HSE06 on r²SCAN geometries run on amorphous InGaZnO4 (cooled at 3 K/ps), Zn atom (bonded to 4 O at 2.00 to 2.06 Å), defect-free, quenched sample 4 (remark: such values missed their lab check; a learned potential made the glass) finished: ⁶⁷Zn NMR quadrupolar coupling parameter C_Q = 9.5 MHz